First-principles data

1. C₈H₈N₂Br₂ (space group C2/m, monoclinic): r2SCAN+rVV10 minimum carbon–hydrogen bond distance d_min 1.09 Å, minimum carbon–nitrogen bond distance d_min 1.16 Å, nearest-neighbour spacing d(C–C) 1.46 Å, minimum carbon–bromine bond distance d_min 1.99 Å
2. Ba₃CaLa₂Cu₆O₁₃ (space group Cm, monoclinic): r2SCAN minimum copper–oxygen bond distance d_min 1.80 Å, minimum calcium–oxygen bond distance d_min 2.33 Å, minimum lanthanum–oxygen bond distance d_min 2.46 Å, minimum barium–oxygen bond distance d_min 2.74 Å
3. Ce4PaS10 (space group I4/m): r2SCAN minimum protactinium–sulfur bond distance d_min 2.78 Å, minimum cerium–sulfur bond distance d_min 2.83 Å
4. MgGaAl₁₄ (space group Amm2, orthorhombic): r2SCAN nearest-neighbour spacing d(Al–Al) 2.81 Å, minimum gallium–aluminum bond distance d_min 2.81 Å, minimum magnesium–gallium bond distance d_min 2.83 Å